DFT results

HfTaNb2S8 (space group C2/m) by r2SCAN => density of states within about 0.4 eV of the Fermi energy 0.358 states/eV per atom
MgPd3Au12 (space group P4/mmm) by r2SCAN => density of states within about 0.4 eV of the Fermi energy 0.300 states/eV per atom
TaWSe4 (space group P-6m2), neutral Se interstitial, 24-atom cell by r2SCAN+rVV10 (remark: doubtful: the cells may differ in a second way, such as a distortion that only some of them made, so their differences needn't come from the stated change) => density of states within about 0.4 eV of the Fermi energy 0.300 states/eV per atom
ZrV6Sn4 (space group C2/m) by r2SCAN => density of states within about 0.4 eV of the Fermi energy 0.569 states/eV per atom